Calculated properties

RPBE run on S substituting for Cu at the Σ9 (221)[1-10] symmetric tilt grain boundary in fcc Cu, one S atom per 0.39 nm² of boundary, pulled along its normal at 0 K with the lateral lattice held, 80-site bicrystal 5.1 Å across at its narrowest with boundaries 12 Å apart, strain counted from the clean bicrystal's length, tension positive finished: stress along the loading direction at 0% strain = -0.6 GPa, stress along the loading direction at 3% strain = 3.4 GPa, stress along the loading direction at 6% strain = 6.3 GPa, stress along the loading direction at 9% strain = 8.1 GPa, stress along the loading direction at 10.5% strain = 8.6 GPa